* the gas-phase abstraction GaF3 + SiH3 → GaF2 + SiH3F: ωB97M-V//ωB97X-D3(BJ) (remark: this method missed its lab check on activation energies) ΔH‡ (298 K, doublet path, vs. separated reactants) -41.2 kJ mol⁻¹
* the gas-phase reaction Ir(MeCp)(chd) + NH3 → Ir(NH2)(chd) + MeCpH, chd: 1,3-cyclohexadiene: CCSD(T)//PBE0-D3(BJ) (remark: not checked against measurements; the saddle lies below the separated products; the barrier from the reactants' complex may be much higher) ΔH‡ (298 K), one step, relative to separated reactants 166.9 kJ mol⁻¹
* gas-phase silylation reaction TaCl₅ + SiH₂Cl₂ → Ta(SiHCl₂)Cl₄ + HCl: ωB97M-V//ωB97X-D3(BJ) (remark: not checked against measurements) activation enthalpy ΔH‡ at 298 K for the singlet pathway from isolated reactants 152.4 kJ mol⁻¹
* gas-phase oxidative addition Rh(C2H4)Cp + CH4 → RhH(C2H4)(CH3)Cp: r2SCAN-D4//ωB97X-D3(BJ) (remark: the same calculation in ωB97M-V missed its lab check on activation energies) activation enthalpy ΔH‡ at 298 K for the singlet pathway from isolated reactants -19.2 kJ mol⁻¹
* gas-phase reaction Sr(OEt)2 → Sr(OH)(OEt) + C2H4: r2SCAN-D4//PBE0-D3(BJ) (remark: not checked against measurements) single-step barrier height in enthalpy at 298 K 245.0 kJ mol⁻¹
* the gas-phase abstraction WOF4 + CH3 → WOF3 + CH3F: PBE0-D3(BJ)//ωB97X-D3(BJ) (remark: the same calculation in ωB97M-V missed its lab check on activation energies; strong spin-orbit coupling is left out) ΔH‡ (298 K, doublet path, vs. separated reactants) 78.9 kJ mol⁻¹
* the gas-phase reaction TeH(OH) → Te + H2O: r2SCAN-D4//PBE0-D3(BJ) (remark: not checked against measurements; the products need a change of spin) single-step barrier height in enthalpy at 298 K 158.7 kJ mol⁻¹
* the gas-phase reaction SiH3N(CH3)2 → SiHN(CH3)2 + H2: CCSD(T)//PBE0-D3(BJ) (remark: the same calculation in ωB97M-V missed its lab check on main-group barriers) activation enthalpy of an individual reaction step at 298 K 256.2 kJ mol⁻¹
* gas-phase reaction Al(N(CH3)2)Cl2 → AlHCl2 + CH3NCH2: CCSD(T)//PBE0-D3(BJ) (remark: the same calculation in ωB97M-V missed its lab check on main-group barriers; the saddle lies below the separated products) activation enthalpy of an individual reaction step at 298 K 167.5 kJ mol⁻¹
* gas-phase reaction BF3 + H2S → BF2(SH) + HF: r2SCAN-D4//PBE0-D3(BJ) (remark: not checked against measurements; the barrier from the reactants' complex may be much higher) ΔH‡ (298 K), one step, relative to separated reactants 102.1 kJ mol⁻¹
* gas-phase reaction between InCl₃ and atomic H yielding InCl₂ and HCl by abstraction: r2SCAN-D4//ωB97X-D3(BJ) (remark: the same calculation in ωB97M-V missed its lab check on activation energies) ΔH‡ (298 K, doublet path, vs. separated reactants) -21.0 kJ mol⁻¹
* oxygen atom transfer between OsO₄ and CO to give OsO₃ and CO₂ in the gas phase: ωB97M-V//ωB97X-D3(BJ) (remark: this method missed its lab check on activation energies; spin-contaminated) activation enthalpy ΔH‡ at 298 K for the singlet pathway from isolated reactants 169.1 kJ mol⁻¹
* gas-phase silylation Al(CH3CH(CH3)O)(CH3)2 + SiH4 → Al(SiH3)(CH3)2 + CH3CH(CH3)OH: CCSD(T)//ωB97X-D3(BJ) (remark: not checked against measurements; the saddle lies below the separated products) activation enthalpy ΔH‡ at 298 K for the singlet pathway from isolated reactants 125.4 kJ mol⁻¹
* gas-phase reaction CH3C(NH)NH2 → CH3CN + NH3: r2SCAN-D4//PBE0-D3(BJ) (remark: the same calculation in ωB97M-V missed its lab check on main-group barriers) activation enthalpy of an individual reaction step at 298 K 258.9 kJ mol⁻¹
* gas-phase reaction HfCl4 + H2O → HfCl3(OH) + HCl: r2SCAN-D4//PBE0-D3(BJ) (remark: not checked against measurements; the saddle lies below the separated products; the barrier from the reactants' complex may be much higher) ΔH‡ (298 K), one step, relative to separated reactants 5.5 kJ mol⁻¹
* the gas-phase addition MoO2Br2 + SiH4 → MoO(SiH3)(OH)Br2: CCSD(T)//ωB97X-D3(BJ) (remark: not checked against measurements; its basis overbinds saddles with such heavy atoms, so the barrier is probably too low) activation enthalpy ΔH‡ at 298 K for the singlet pathway from isolated reactants 174.1 kJ mol⁻¹
* gas-phase reaction TiCp(OMe)3 + HF → TiF(OMe)3 + CpH: r2SCAN-D4//PBE0-D3(BJ) (remark: not checked against measurements; the barrier from the reactants' complex may be much higher) ΔH‡ (298 K), one step, relative to separated reactants 23.5 kJ mol⁻¹
* the gas-phase reaction MoOCl4 + Si(OH)(CH3)(OSiH3)2 → Mo(OSi(CH3)(OSiH3)2)(OH)Cl4, second reactant: a molecular model of a silanol beside a methyl; surface modeled: a low-k organosilicate: PW6B95-D3(BJ)//ωB97X-D3(BJ) (ωB97X-V for some structures) (remark: not checked against measurements) activation enthalpy ΔH‡ at 298 K for the singlet pathway from isolated reactants 76.8 kJ mol⁻¹
* formation of SiHCl₂SiHI₂ from SiH₂I₂ and SiCl₂ via gas-phase insertion: CCSD(T)//ωB97X-D3(BJ) (remark: the same calculation in ωB97M-V missed its lab check on activation energies; its basis overbinds saddles with such heavy atoms, so the barrier is probably too low) activation enthalpy ΔH‡ at 298 K for the singlet pathway from isolated reactants 63.4 kJ mol⁻¹
* gas-phase silylation reaction Ni(CH₂CHCH₂)₂ + SiH₄ → Ni(CH₂CHCH₂)(SiH₃) + CH₃CHCH₂: PBE0-D3(BJ)//ωB97X-D3(BJ) (remark: not checked against measurements; the saddle lies below the separated products) activation enthalpy ΔH‡ at 298 K for the singlet pathway from isolated reactants 53.7 kJ mol⁻¹
* gas-phase reaction SnMe3(NEt2) → SnHMe3 + EtN=CHMe: PBE0-D3(BJ) (remark: not checked against measurements) single-step barrier height in enthalpy at 298 K 235.1 kJ mol⁻¹, ΔS‡ (298 K, 1 bar), one step -8 J/(mol K)
* gas-phase reaction GeH3(OMe) → GeH4 + HCHO: CCSD(T)//PBE0-D3(BJ) (remark: not checked against measurements; a structure keeps a stray imaginary mode) single-step barrier height in enthalpy at 298 K 287.0 kJ mol⁻¹
* gas-phase reaction CH2CCHC(CH2)OH → CH2CCCCH2 + H2O: RPBE//PBE0-D3(BJ) (remark: the same calculation in ωB97M-V missed its lab check on main-group barriers) activation enthalpy of an individual reaction step at 298 K 288.2 kJ mol⁻¹
* bimolecular gas-phase addition step SiH₄ + MoO₂Cl₂ → MoO(SiH₃)(OH)Cl₂: r2SCAN-D4//ωB97X-D3(BJ) (remark: not checked against measurements) activation enthalpy ΔH‡ at 298 K for the singlet pathway from isolated reactants 166.4 kJ mol⁻¹
* the gas-phase oxidative addition IrCl(CO)3 + SiH4 → IrH(SiH3)Cl(CO)3: CCSD(T)//ωB97X-D3(BJ) (remark: the same calculation in ωB97M-V missed its lab check on activation energies; its basis overbinds saddles with such heavy atoms, so the barrier is probably too low) activation enthalpy ΔH‡ at 298 K for the singlet pathway from isolated reactants 14.8 kJ mol⁻¹
* gas-phase reaction V(OtBu)4 + NH3 → V(NH2)(OtBu)3 + tBuOH: ωB97M(2)//PBE0-D3(BJ) (remark: not checked against measurements; the barrier from the reactants' complex may be much higher) ΔH‡ (298 K), one step, relative to separated reactants 83.5 kJ mol⁻¹
* homogeneous gas reaction in which RhCl(PF₃)₂ oxidatively adds HCl to afford RhHCl₂(PF₃)₂: PBE0-D3(BJ)//ωB97X-D3(BJ) (remark: the same calculation in ωB97M-V missed its lab check on activation energies) activation enthalpy ΔH‡ at 298 K for the singlet pathway from isolated reactants -21.8 kJ mol⁻¹
* gas-phase reaction Al(N(CH3)2)2Cp → Al(CH3NCH2)Cp + HN(CH3)2: ωB97M(2)//PBE0-D3(BJ) (remark: the same calculation in ωB97M-V missed its lab check on main-group barriers; the saddle lies below the separated products) activation enthalpy of an individual reaction step at 298 K 216.3 kJ mol⁻¹
* the gas-phase reaction ZnCl(NEt2) → ZnHCl + EtN=CHMe: ωB97M-V//PBE0-D3(BJ) (remark: not checked against measurements) single-step barrier height in enthalpy at 298 K 176.6 kJ mol⁻¹, one-step activation free energy at 298 K and 1 bar 176 kJ mol⁻¹, one-step activation free energy at 500 K and 1 bar 175 kJ mol⁻¹, one-step activation free energy at 700 K and 1 bar 174 kJ mol⁻¹
* gas-phase reaction vtms → Si(CH2)(CH3)2 + C2H4, vtms: vinyltrimethylsilane, SiC5H12: CCSD(T)//PBE0-D3(BJ) (remark: the same calculation in ωB97M-V missed its lab check on main-group barriers) activation enthalpy of an individual reaction step at 298 K 360.2 kJ mol⁻¹
* gas-phase reaction HfCpCl3 + SiH(OSiH3)3 → HfHCpCl2 + SiCl(OSiH3)3, second reactant: a molecular model of a hydride; surface modeled: silica: PBE0-D3(BJ)//ωB97X-D3(BJ) (remark: not checked against measurements; the saddle lies below the separated products; another of the model's groups binds in the highest saddle, which may lie too low) activation enthalpy ΔH‡ at 298 K for the singlet pathway from isolated reactants 60.2 kJ mol⁻¹
* gas-phase reaction Sb(OiPr)3 + NH3 → Sb(NH2)(OiPr)2 + iPrOH: r2SCAN-D4//PBE0-D3(BJ) (remark: not checked against measurements; the barrier from the reactants' complex may be much higher) ΔH‡ (298 K), one step, relative to separated reactants 44.2 kJ mol⁻¹